Compound  Symmetry  Theory  Calculated min. direct gap [eV]
Al3GaPAs3  Pmm2  DFT-LDA  1.439